1. C25H23NO (C2): r2SCAN+D3(BJ) hole mass (harmonic mean over directions) 4.011 m_e
2. Al2MgSiO6 (R-3): GGA-PBEsol hole mass (harmonic mean over directions) 1.927 m_e, shear modulus (Hill average) 136.3 GPa, Young's modulus (Hill average) 332.8 GPa, elastic constant C11 420.4 GPa, elastic constant C12 115.0 GPa
3. ZnCd2SSe2 (Cmc2_1), -2.4% uniaxial strain along [100]: GGA-PBEsol hole mass (harmonic mean over directions) 0.223 m_e, energy relative to the unstrained cell 2.749 meV/atom, uniaxial stress, positive in tension -1.381 GPa
4. TiCdBaSe4 (P2_1/m): GGA-PBEsol hole mass (harmonic mean over directions) 0.920 m_e
5. Hg3Mg2Te5 (I-4m2), +1.6% biaxial strain in the (001) plane, other dimensions held: r²SCAN hole mass (harmonic mean over directions) 0.168 m_e, energy relative to the unstrained cell 4.512 meV/atom, mean in-plane stress, positive in tension 1.263 GPa
6. ZnAu2SiS4 (Pc): LDA hole mass (harmonic mean over directions) 0.810 m_e
7. GST124, ultrathin sheet, +2% uniaxial strain along a shortest lattice vector, other dimensions held: LDA (remark: doubtful: the gap is so narrow that the bands may be inverted) hole mass (harmonic mean over directions) 0.226 m_e
8. Ti3Si4C7 (R3m), +1.6% biaxial strain in the (0001) plane: r²SCAN hole mass (harmonic mean over directions) 0.739 m_e, energy relative to the unstrained cell 7.785 meV/atom, mean in-plane stress, positive in tension 6.718 GPa
9. Rb2KI3Br6 (C2/m): GGA-PBEsol (remark: doubtful) hole mass (harmonic mean over directions) 1.216 m_e
10. Sr3BaS4 (P4/mmm): MS0 hole mass (harmonic mean over directions) 0.614 m_e
11. davemaoite (calcium metasilicate) (Pm-3m), at 6 GPa: GLLB-SC (remark: doubtful) hole mass (harmonic mean over directions) 1.043 m_e
12. CuMgKO2 (P2/c): r²SCAN (remark: doubtful) hole mass (harmonic mean over directions) 0.941 m_e